{"compound": "Ca2FeCdSn2", "space_group": "P4/nmm, #129", "method": "r²SCAN", "magnetization M [μB/atom]": 0.00}
{"compound": "lithium ferrite (LiFe5O8)", "space_group": "F-43m, #216", "method": "r2SCAN+U", "magnetization M [μB/atom]": 1.07, "lab value": "Li0.5Fe2.5O4 (alloy, spinel): saturation moment per atom = 0.371 μB (0 K)"}
{"compound": "Hf2NS2", "space_group": "R-3m, #166", "method": "r2SCAN+rVV10", "magnetization M [μB/atom]": 0.00}
{"compound": "YbAuIn", "space_group": "P-62m, #189", "method": "r²SCAN", "magnetization M [μB/atom]": 0.00}
{"compound": "RbCoO2", "space_group": "Ima2, #46", "method": "r2SCAN+U", "magnetization M [μB/atom]": 0.00}
{"compound": "Ca3ZnN4", "space_group": "P4/mmm", "method": "r²SCAN", "magnetization M [μB/atom]": 0.00}
{"compound": "CsBr2F", "space_group": "Cm, #8", "method": "r2SCAN+rVV10", "magnetization M [μB/atom]": 0.00}
{"compound": "Fe8Pt", "space_group": "R-3", "method": "r²SCAN", "magnetization M [μB/atom]": 2.48}